Computed values

crystal	space group	case	theory	remark	isotropic ²⁷Al hyperfine coupling a [MHz]	axial ²⁷Al hyperfine coupling b (A∥ = a + 2b) [MHz]
wurtzite AlN	P6$_3$mc	complex formed by a nitrogen monovacancy and a germanium dopant on an aluminum site, charge -3, spin 1/2, about Cs symmetry, nucleus: Al with 3 N at 1.91 to 1.92 Å and 1 Ge at 2.37 Å, 2.37 Å from the atom with the most spin	r2SCAN on HSE06 geometries	the isotropic part lacks core polarization	-25.3	1.38
theta-Al$_2$O$_3$	-	complex formed by an aluminum monovacancy and a gallium dopant on an aluminum site, charge -2, spin 1/2, on the Al site with 4 O at a mean 1.77 Å and the Al site with 4 O at a mean 1.77 Å, about C1 symmetry, nucleus: Al with 6 O at 1.85 to 2.02 Å, 1.9 Å from the atom with the most spin	r2SCAN on HSE06 geometries	the isotropic part lacks core polarization	-24.0	1.01